r2SCAN meta-GGA gives In0.76Ga0.12Sn0.12O1.56 glass (remark: a learned potential made the glass) a total dielectric constant (electronic + ionic) of 16.369.

r2SCAN with HSE06's shift gives Ge0.15Te0.7Se0.15 glass (remark: a learned potential made the glass; this method failed a lab check: Tauc gap, between like materials) a calculated Tauc optical gap of 0.712 eV.

r2SCAN+rVV10 predicts that amorphous Si56Ca32Y12 oxide (remark: a learned potential made the glass) has a specific heat capacity in the harmonic approximation at 100 K of 0.267 J g⁻¹ K⁻¹, a specific heat capacity in the harmonic approximation at 150 K of 0.408 J g⁻¹ K⁻¹, a specific heat capacity in the harmonic approximation at 200 K of 0.518 J g⁻¹ K⁻¹, a specific heat capacity in the harmonic approximation at 250 K of 0.604 J g⁻¹ K⁻¹, a specific heat capacity in the harmonic approximation at 300 K of 0.673 J g⁻¹ K⁻¹ and a specific heat capacity in the harmonic approximation at 400 K of 0.773 J g⁻¹ K⁻¹.

r2SCAN meta-GGA predicts that glassy Fe0.56Co0.19W0.1B0.15 (remark: a learned potential made the glass) has a specific heat capacity in the harmonic approximation at 100 K of 0.190 J g⁻¹ K⁻¹, a specific heat capacity in the harmonic approximation at 150 K of 0.263 J g⁻¹ K⁻¹, a specific heat capacity in the harmonic approximation at 200 K of 0.306 J g⁻¹ K⁻¹, a specific heat capacity in the harmonic approximation at 250 K of 0.332 J g⁻¹ K⁻¹, a specific heat capacity in the harmonic approximation at 300 K of 0.349 J g⁻¹ K⁻¹ and a specific heat capacity in the harmonic approximation at 400 K of 0.369 J g⁻¹ K⁻¹.

r2SCAN meta-GGA predicts that a Mn_Ge center in O0.6667Ge0.3333 glass (site-averaged, E_F at the VBM, referenced to δ-Mn and elemental Ge) (remark: the same calculation in HSE06 failed its lab check; a learned potential made the glass) has a formation energy in charge state +1 of -0.61 eV, a formation energy in charge state 0 of 0.82 eV, a formation energy in charge state -1 of 3.49 eV and a formation energy in charge state -2 of 7.82 eV.

r2SCAN+rVV10 predicts that Al0.54Hf0.46O1.73 glass (remark: a learned potential made the glass) has a dens. of 6.616 g/cm³, an elastic modulus (E) of 156.749 GPa, a mean cationic coordination number ⟨CN⟩ of 5.541, a mean nearest-neighbour bond distance of 1.976 angstrom and an energy of formation ΔE_f of -3.469 eV/atom.

r2SCAN meta-GGA predicts that glassy Fe0.69Si0.17B0.14 (remark: a learned potential made the glass) has a specific heat capacity in the harmonic approximation at 100 K of 0.238 J g⁻¹ K⁻¹, a specific heat capacity in the harmonic approximation at 150 K of 0.345 J g⁻¹ K⁻¹, a specific heat capacity in the harmonic approximation at 200 K of 0.411 J g⁻¹ K⁻¹, a specific heat capacity in the harmonic approximation at 250 K of 0.452 J g⁻¹ K⁻¹, a specific heat capacity in the harmonic approximation at 300 K of 0.478 J g⁻¹ K⁻¹ and a specific heat capacity in the harmonic approximation at 400 K of 0.509 J g⁻¹ K⁻¹.

r2SCAN+rVV10 predicts that Sn0.65Zn0.25Ga0.1O1.7 glass (remark: a learned potential made the glass) has a mass density ρ_m of 6.32 g/cm³.

r2SCAN+rVV10 gives amorphous In51Si26Sn23 oxide (remark: a learned potential made the glass) an average Born effective charge of In of 3.28 e, an average Born effective charge of O of -1.97 e, an average Born effective charge of Si of 3.29 e and an average Born effective charge of Sn of 3.96 e.

HSE06 hybrid DFT predicts that Bi on Si's site in amorphous Si2N2O (mean over sites) (remark: this method failed its lab check in oxides; a learned potential made the glass; only 1 of 6 sites gave a value) has an effective on-site correlation energy U at charge 0 of 0.48 eV.

r2SCAN meta-GGA gives glassy Ni0.54Pt0.28Al0.18 (remark: a learned potential made the glass; some cells are partly ordered; not converged) a thermopower at 300 K of 0.5 μV/K.

r2SCAN+rVV10 predicts that In0.73Ga0.27O1.5 glass (remark: a learned potential made the glass) has an average Born effective charge of Ga of 2.92 e, an average Born effective charge of In of 3.25 e and an average Born effective charge of O of -2.10 e.